MgZr2Sn(100) (I4/mmm), 8.6 Å film / WC / DOS within ~0.2 eV of E_F: 0.925 states/eV per atom
Hf2TiMoN2(010) (Amm2), 11.2 Å film / r2SCAN+D3(BJ)-ATM+SOC / DOS within ~0.2 eV of E_F: 0.581 states/eV per atom
W3MoCr2 (P4/mmm) / r2SCAN / DOS within ~0.2 eV of E_F: 0.495 states/eV per atom
Sn5BiSe6 (C2/m), (010) surface, 18.6 Å film / HSE06 / DOS within ~0.2 eV of E_F: 0.247 states/eV per atom
FePt3Ga (C2/c) / HSEsol / DOS within ~0.2 eV of E_F: 0.289 states/eV per atom / degree of spin polarisation around E_F: -22.51 % / maximum local spin moment: 3.675 μ_B
V3Mo3Sb2(10-10) (R32), 6.1 Å film / r2SCAN+SOC / DOS within ~0.2 eV of E_F: 0.794 states/eV per atom
Mg2NiSi(11-20) (P6_3/mmc), 4.1 Å film / MS-PBEl / DOS within ~0.2 eV of E_F: 0.491 states/eV per atom
TaAu5 (C2/m) / HISS / DOS within ~0.2 eV of E_F: 0.364 states/eV per atom